{"compound": "Cs2NaInI4", "space_group": "P2/m", "method": "PET-OMat-S+D3(BJ) (machine-learned potential)", "atomic volume [Å3/atom]": 46.0}
{"compound": "K2TiTeO6", "space_group": "Fm-3m", "method": "r²SCAN", "remark": "doubtful", "hole conductivity effective mass (directional harmonic mean) [m_0]": 1.287}